crystal, system, functional, remark, (+2/+1) defect level above E_V of β-Ga₂O₃ [eV]
an O vacancy with added 2 H near the interface of amorphous Al2O3 on β-Ga2O3(-201), 3.3 Å into the β-Ga2O3 from interface 1, HISS, one site in one model; one charge is only metastable; includes a wider rearrangement of the stack; its depth differs with its charge; the same calculation in HSE06 missed its lab check, 6.29